First-principles data

Sr4PSbICl [P-1, #2], P-1 atomic arrangement
functional: PBEsol
remark: doubtful
orientationally averaged effective hole mass (harmonic average): 0.625 mₑ

Tl2VSCl5 [I4mm], on the lattice of Tl2TaSCl5
functional: BLYP
orientationally averaged effective hole mass (harmonic average): 2.932 mₑ

BaCuPSe4 [I-4, #82]
functional: TASK
orientationally averaged effective hole mass (harmonic average): 1.125 mₑ

monoclinic benzene (C6H6)
functional: r2SCAN+D3(BJ)
remark: doubtful
orientationally averaged effective hole mass (harmonic average): 2.526 mₑ

C2H6Hg [P21/c, #14], at 2 gigapascals
functional: r2SCAN+rVV10
orientationally averaged effective hole mass (harmonic average): 1.526 mₑ

SnCdSe2 [P3m1, #156], at the lattice parameters of PbCdSe2
functional: r²SCAN
orientationally averaged effective hole mass (harmonic average): 0.920 mₑ

BaSrCa2Bi2O [I4mm, #107], at the lattice parameters of BaSrCa2Sb2O
functional: SCAN
orientationally averaged effective hole mass (harmonic average): 0.197 mₑ

Pb3CdSnTe5 [R-3m, #166], R3m chemical order, 14% hetero-pairs
functional: PBEsol
remark: doubtful: the gap is so narrow that the bands may be inverted
orientationally averaged effective hole mass (harmonic average): 0.200 mₑ

Cu2ZnGeS2Te2 [C2, #5]
functional: HLE17
orientationally averaged effective hole mass (harmonic average): 0.398 mₑ

Sr2CuO2I [R-3m, #166]
functional: r²SCAN
remark: doubtful
orientationally averaged effective hole mass (harmonic average): 9.333 mₑ

MoMnF5 [C2/c]
functional: PBEsol
orientationally averaged effective hole mass (harmonic average): 3.271 mₑ
max. atomic spin moment ms: 4.395 Bohr magnetons

Li3ClI2 [Imm2, #44]
functional: PBEsol+D3(BJ)
orientationally averaged effective hole mass (harmonic average): 1.152 mₑ
Voigt–Reuss–Hill shear modulus: 3.78 GPa
Young's modulus (Voigt–Reuss–Hill average): 10.59 GPa
Voigt-Reuss-Hill Poisson ratio ν_VRH: 0.400
polycrystalline longitudinal sound velocity: 2.645 km s⁻¹